DFT results

crystal; space group; case; method; remark; result
ScCu2GaO4; P-3m1; (0001)-plane biaxial strain: +1.5%; GGA-PBE; -; "E(ε) − E(0) 3.815 meV atom⁻¹; direction-averaged in-plane stress σ_ip (positive for tension) 3.237 GPa"
LiAgTa2O6; R3; (0001)-plane biaxial strain: -1.5%; MACE-MPA-0 (machine-learned potential); -; "E(ε) − E(0) 3.972 meV atom⁻¹; direction-averaged in-plane stress σ_ip (positive for tension) -3.681 GPa"
Co4Ge7Si; C2; +1.5% uniaxial strain along [100], other dimensions held; PET-OMat-S (machine-learned potential); -; "E(ε) − E(0) 2.102 meV atom⁻¹; applied uniaxial stress (σ > 0 for tension) 3.070 GPa"
K2NaGaP2; Ibam; +3% uniaxial strain along [010]; GGA-PBE; -; "E(ε) − E(0) 1.872 meV atom⁻¹; applied uniaxial stress (σ > 0 for tension) 0.807 GPa"
TiTaVSi6; P2; +2% biaxial strain in (100), no Poisson relaxation; PET-MAD-S 1.6 (machine-learned potential); -; "E(ε) − E(0) 13.57 meV atom⁻¹; direction-averaged in-plane stress σ_ip (positive for tension) 7.647 GPa"
ScCuTe2; P3m1; +2% uniaxial deformation along [11-20]; GGA-PBE; -; "E(ε) − E(0) 1.973 meV atom⁻¹; applied uniaxial stress (σ > 0 for tension) 1.232 GPa"
rock-salt ZrN; -; (001)-plane biaxial strain: +1%; PET-OMAD-S (machine-learned potential); -; "E(ε) − E(0) 4.126 meV atom⁻¹; direction-averaged in-plane stress σ_ip (positive for tension) 5.466 GPa"
BiSbTe2; P3m1; -1.2% uniaxial deformation along [1-100]; MACE-MPA-0+D3(BJ) (machine-learned potential); -; "E(ε) − E(0) 0.521 meV atom⁻¹; applied uniaxial stress (σ > 0 for tension) -0.417 GPa"
InAl3O6; R3; (0001)-plane biaxial strain: -1%; PBEsol+D3(BJ); -; "E(ε) − E(0) 2.982 meV atom⁻¹; direction-averaged in-plane stress σ_ip (positive for tension) -5.168 GPa"
ringwoodite (Mg2SiO4); -; +1% uniaxial deformation along [001]; rigid-ion Morse (force field); -; "E(ε) − E(0) 0.661 meV atom⁻¹; applied uniaxial stress (σ > 0 for tension) 2.168 GPa"
wurtzite SiGe; P6_3mc; -1.2% uniaxial deformation along [11-20]; PET-OMAD-S (machine-learned potential); -; "E(ε) − E(0) 1.297 meV atom⁻¹; applied uniaxial stress (σ > 0 for tension) -1.605 GPa"
ZrTi3O8; C222; +0.8% biaxial strain in the (010) plane; r²SCAN; -; "E(ε) − E(0) 1.359 meV atom⁻¹; direction-averaged in-plane stress σ_ip (positive for tension) 2.262 GPa"
Mg2GeSiN4; Pc; +1% uniaxial deformation along [100]; PET-OMAD-S (machine-learned potential); -; "E(ε) − E(0) 0.866 meV atom⁻¹; applied uniaxial stress (σ > 0 for tension) 2.482 GPa"
cubic GaAs; -; +2% uniaxial deformation along [111]; GGA-PBEsol; -; "E(ε) − E(0) 3.432 meV atom⁻¹; applied uniaxial stress (σ > 0 for tension) 2.541 GPa"
CdHgTe2; P3m1; -3% uniaxial deformation along [11-20]; PET-OMAD-S (machine-learned potential); -; "E(ε) − E(0) 3.471 meV atom⁻¹; applied uniaxial stress (σ > 0 for tension) -1.084 GPa"
SrCaPbTiO6; I-4; (001)-plane biaxial strain: -1.5%; HSE; doubtful: it includes the strain energy of another functional's geometry; E(ε) − E(0) 5.734 meV atom⁻¹
PbGeO3; Cm; +2% uniaxial deformation along [100]; PET-OMAD-S (machine-learned potential); -; "E(ε) − E(0) 0.489 meV atom⁻¹; applied uniaxial stress (σ > 0 for tension) 0.533 GPa"
AgHgIn6; P-6m2; -0.5% biaxial strain in the (0001) plane; PET-MAD-S 1.6 (machine-learned potential); doubtful: it relaxed to a cell whose proportions differ from the given one's by over 8%; "E(ε) − E(0) 0.138 meV atom⁻¹; direction-averaged in-plane stress σ_ip (positive for tension) -0.207 GPa"
TaWCo6; P-6m2; +2.4% uniaxial strain along [11-20]; EAM (force field); -; "E(ε) − E(0) -5.212 meV atom⁻¹; applied uniaxial stress (σ > 0 for tension) -2.186 GPa"
BiSbSe3; -; two-dimensional crystal, in-plane ε_xx = ε_yy = +2.4%; LDA; -; "E(ε) − E(0) 9.257 meV atom⁻¹; mean in-plane stress (σ_xx + σ_yy)/2 (negative in compression) 2.070 N/m"
BaNi2PAs; I4mm; +1% biaxial strain in (001), no Poisson relaxation; GGA-PBEsol; -; "E(ε) − E(0) 1.793 meV atom⁻¹; direction-averaged in-plane stress σ_ip (positive for tension) 1.700 GPa"
gray antimony (Sb); -; under uniaxial strain of +2.4% in the [0001] direction, other dimensions fixed; SCAN; -; "E(ε) − E(0) 2.954 meV atom⁻¹; applied uniaxial stress (σ > 0 for tension) 1.325 GPa"
Cu2H2OS; Pm; (001)-plane biaxial strain: +0.8%; optB88-vdW; doubtful: it relaxed to a cell whose proportions differ from the given one's by over 8%; "E(ε) − E(0) 0.215 meV atom⁻¹; direction-averaged in-plane stress σ_ip (positive for tension) 0.395 GPa"
Ga4P2AsSb; Pmm2; (100)-plane biaxial strain: +1%; GFN1-xTB (tight binding); -; "E(ε) − E(0) 1.913 meV atom⁻¹; direction-averaged in-plane stress σ_ip (positive for tension) 1.244 GPa"